First-principles data

## Ga4In3P5As2 in R3m, -1.5% biaxial strain in the (0001) plane
PBEsol results
E(ε) − E(0): 5.217 meV/atom
mean in-plane stress σ∥ (positive = tensile): -2.378 GPa